crystal; space group; method; remark; highest zone-center phonon frequency [cm-1]
FeZrF6; Immm; r²SCAN+U; "has imaginary modes; without LO-TO splitting"; 651